DFT results

Compound & Symmetry & Method & Remark & Energy relative to the fluorite structure [meV/atom] \\
\hline
rutile-type zirconium dioxide & - & optB88-vdW & doubtful: it includes the strain energy of another functional's geometry & 6.47 \\
cerium dioxide & P4$_{2}$/mnm & DFT-PBEsol & - & 178.5 \\